Calculated properties

## fluorine-terminated rutile GeO$_2$(110) (terminal F: 5.6 nm⁻², bridging F: 5.6 nm⁻²) after O → 2 F substitution at 5.6 sites/nm², 1.07 nm² cell
r²SCAN+rVV10 results
remark: a rebuilt layer, which a real surface needn't reach; sensitive to the slab's thickness
avg. Ge–O backbond length, pre-modification (only bonds left intact, raised surface Ge with 3 added F attached): 1.837 Å
mean intact Ge–O back-bond length after modification for a raised surface Ge atom bound to 3 added F: 1.773 Å